DFT results

[DFT-r2SCAN] amorphous InZnO_x (In/Zn = 1/5), O atom (bonded to 4 Zn; 3.64 Å from the defect) at an O vacancy holding two H (charge 0; as two H on metals; the missing O was bonded to 4 Zn; nearest metals Zn at 1.9 Å, Zn at 1.9 Å, Zn at 2.3 Å, Zn at 2.4 Å and Zn at 3.1 Å) (remark: such values missed their lab check; a learned potential made the glass): quadrupole coupling C_Q of ¹⁷O = -2.69 MHz, field-gradient asymmetry η = 0.33
[DFT-r2SCAN] a-In–Ga–Zn–O with cation ratio In:Ga:Zn = 4:1:1, O atom (bonded to 3 In and 1 Ga; 3.84 Å from the defect) at an O vacancy holding one H (charge -1; as H on metal; the missing O was bonded to 4 In; nearest metals In at 1.6 Å, In at 2.0 Å, In at 2.3 Å, In at 2.7 Å and In at 3.8 Å) (remark: such values missed their lab check; a learned potential made the glass; it may ionize in a larger cell; metals trap two of the electrons, and in HSE06 such forms are almost never as stable as charge +1): quadrupole coupling C_Q of ¹⁷O = -2.32 MHz, field-gradient asymmetry η = 0.56